First-principles data

[r²SCAN+rVV10] Zr3W3Al2C4 (P-3m1), neutral Al vacancy, 48-atom cell: electronic DOS in a window of about ±0.4 eV centered on the Fermi energy = 0.377 states/eV per atom
[HSE06] Cu2ZnGeS2Se2 (P1): lattice constant a = 5.456 angstrom, b-axis lattice constant = 5.445 angstrom, c lattice constant = 6.701 angstrom, mass density = 4.950 g/cc, average nearest-neighbor distance ⟨dNN⟩ = 2.312 angstrom, average distance between Se and its 4 nearest neighbours = 2.434 angstrom
[r2SCAN] Y₄Bi₃ (I-43d): lattice constant a = 9.377 angstrom
[r2SCAN] PtNiCu₂Al₆ (P3m1), neutral Al vacancy (V_Al) (site 3 of 6), 30-atom cell, from the pure elements: formation energy E_f = 1.75 eV
[SevenNet-l3i5 (machine-learned potential)] Sc₃Hf₂NbN₆ (C2/m): E_f = -1.81 eV per atom
[r²SCAN+SOC] Ga5N2P2As (Imm2): electron band mass = 0.11 m₀
[r2SCAN] La₂Pt₂In (P4/mbm) (remark: doubtful): electronic DOS in a window of about ±0.2 eV centered on the Fermi energy = 0.527 states/eV per atom
[PBEsol] HfPdSb (Pnma), (010) surface, 6.5 Å film: E_vac − EF = 4.24 eV
[HSEsol] VPtGa (I4mm), (110) surface, 7.8 Å film (remark: doubtful: it includes the strain energy of another functional's geometry): surface energy γ = 2.12 J/m2
[rVV10] GeBi₂Te₄ (R-3m), Ta-on-Ge substitution (Ta_Ge), 1 in 4 (remark: doubtful: the moment doesn't fit the electron count, so bands are partly filled on this k-mesh): net spin magnetic moment per cell = 2.708 Bohr magnetons, largest atomic spin magnetic moment = 1.357 Bohr magnetons
[PBEsol] Rb₂ScAgF₆ (R-3), Mn-on-Sc substitution (Mn_Sc), 1 in 4: net spin magnetic moment per cell = 4 Bohr magnetons, largest atomic spin magnetic moment = 3.362 Bohr magnetons
[PBEsol] MnNi₃ (I4/mmm), (100) surface, 3.5 Å film (remark: not the ground state): average nearest-neighbor distance ⟨dNN⟩ = 2.375 angstrom, extent of the slab's atomic coordinates along the surface normal = 2.346 angstrom, minimum distance between any two atoms = 2.348 angstrom
[PBEsol] LaCrS₃ (Pnma), (010) surface, 7.5 Å film: E_vac − EF = 4.94 eV
[r2SCAN] Sr3HfAl2O9 (P-3m1), neutral O vacancy (next to 1 Al and 1 Hf), 45-atom cell: electronic DOS in a window of about ±0.4 eV centered on the Fermi energy = 0.444 states/eV per atom
[HSE06] Fr4SbAs5 (Cm): average distance between Sb and its 2 nearest neighbours = 2.582 angstrom, average distance between As and its 2 nearest neighbours = 2.419 angstrom
[PBEsol] HfTiSnS6, neutral Ti-on-Hf antisite in a sheet, 36-atom cell, from the pure elements: formation energy E_f = 0.83 eV
[r²SCAN+D3(BJ)] ordered MoReS₂.₅TeSe₀.₅ (Pm): average distance between Te and its 3 nearest neighbours = 2.738 angstrom, average distance between Se and its 3 nearest neighbours = 2.518 angstrom
[PET-OMat-S (machine-learned potential)] Ba₃Ga₂Si₄ (C2/m): E_f = -0.41 eV per atom
[HSE06] BeZnTe2 (Cm), (010) surface, 10.3 Å film: computed VBM–CBM gap = 2.50 eV
[r2SCAN] MoCoGe4 (Pmc21), (010) surface, 16.1 Å film: average nearest-neighbor distance ⟨dNN⟩ = 2.451 angstrom, extent of the slab's atomic coordinates along the surface normal = 14.32 angstrom, minimum distance between any two atoms = 2.295 angstrom
[PBEsol] ordered Hf₀.₄Zr₀.₆C (C2/m), O-on-C substitution (O_C) (next to 4 Hf and 2 Zr), 1 in 15: electronic DOS in a window of about ±0.4 eV centered on the Fermi energy = 0.168 states/eV per atom
[PET-OMAD-S (machine-learned potential)] Ta₄Nb₂C₃ (P31m), neutral interstitial N atom (Nᵢ), 27-atom cell, from the pure elements: formation energy E_f = -2.31 eV
[SevenNet-l3i5 (machine-learned potential)] Mg₃La₃Pd₂In (P-62m): arithmetic mean of the Voigt and Reuss shear moduli = 12.78 GPa, Hill-averaged Young's modulus = 35.56 GPa, elastic constant C11 = 67.71 GPa, elastic constant C12 = 42.93 GPa, elastic constant C13 = 49.67 GPa, elastic constant C33 = 70.87 GPa
[OFR2] Ca₆Cu₂Au (P-31m) (remark: doubtful: it includes the strain energy of another functional's geometry): E_f = -0.15 eV per atom
[LDA] AsP₃ (Cm): electronic DOS in a window of about ±0.2 eV centered on the Fermi energy = 0.137 states/eV per atom
[HSE06] MgAuZn₂ (I4/mmm), (100) surface, 10.1 Å film: electronic DOS in a window of about ±0.2 eV centered on the Fermi energy = 0.277 states/eV per atom
[r²SCAN+rVV10] MgPbSn₂Te₄ (P2/m), Sb-on-Pb substitution (Sb_Pb), 1 in 4 (remark: doubtful: it includes the strain energy of another functional's geometry): substitution energy = 1.23 eV
[HISS] V₂AgO₆ (P-1), (100) surface, 13.8 Å film (remark: doubtful): ionization potential (IP) = 8.47 eV
[r2SCAN] Ca8As5Se (I-4), Si substituting for As (site 1 of 2), 1 in 10: substitution energy = 2.69 eV
[mBEEF] YCu2Ga2 (P4/nmm), (100) surface, 4.0 Å film: E_vac − EF = 4.22 eV
[rMS-RPBEl] Ni₅Zn₂As (I4/mmm), (100) surface, 9.0 Å film: E_vac − EF = 4.50 eV
[r²SCAN+D3(BJ)-ATM] ordered Mg₀.₅Zn₀.₅S (Pnma), (010) surface, 5.5 Å film (remark: doubtful: it includes the strain energy of another functional's geometry): surface energy γ = 0.90 J/m2